Simulation summary

Mg2ZnAs2 [P3m1]
functional: r2SCAN+rVV10
formation energy from the elements: -0.60 eV atom⁻¹

Nb5Rh [C2/m]
functional: r2SCAN
formation energy from the elements: -0.16 eV atom⁻¹

NdRh3B2 [P6/mmm]
functional: r2SCAN
formation energy from the elements: -0.73 eV atom⁻¹

MgZnGe2As4 [I-4]
functional: r2SCAN+rVV10
formation energy from the elements: -0.27 eV atom⁻¹

Rb3CuSe2 [R-3c]
functional: r2SCAN+rVV10
formation energy from the elements: -1.03 eV atom⁻¹

Ti3GeO8 [C222]
functional: r2SCAN+U+rVV10
formation energy from the elements: -2.93 eV atom⁻¹

BaCaMgAs2 [Cmc21]
functional: r2SCAN+rVV10
formation energy from the elements: -1.32 eV atom⁻¹

Sc5Al4 [P63/mcm]
functional: PBEsol
formation energy from the elements: -0.38 eV atom⁻¹